[PW91] PbSnGe2 in P-4m2, tetragonal, -1.5% (110) biaxial strain, out-of-plane dimension fixed (remark: doubtful): density of states within about 0.2 eV of the Fermi energy = 0.116 states/eV per atom